DFT results

Pb2HfO4 (I4/mmm) / DFT-LDA / calculated energy band gap 1.79 eV
Hf2Nb3MoN6 (Amm2), -2% equibiaxial strain in (001) / HSE06 hybrid DFT / atomic volume 10.4 Å³/atom
HgZn5STe3Se2 (Pm) / TASK / electron band mass 0.15 m_e
PS2 (C2) / LAK / calculated energy band gap 2.41 eV